Simulation summary

formula; case; theory; remark; difference of the Se 3d binding energy from that of gaseous H2Se (the solid's counted from the valence band maximum of amorphous Si3N4, and the gas's from the vacuum level) [eV]
SiO2/Si3N4 stack; "added Se atom (bonded to 2 Si at 2.09 to 2.24 Å with an angle of 96°; 4.2 Å into the amorphous Si3N4 from the interface) at an N dangling bond (backed by two Si) with Se in place of the N (charge 0; 4.2 Å into the amorphous Si3N4 from the interface) in a stack"; r2SCAN ΔSCF on HSE06 geometries; "atoms' shifts narrowly missed their lab check; one small model of the interface"; -8.87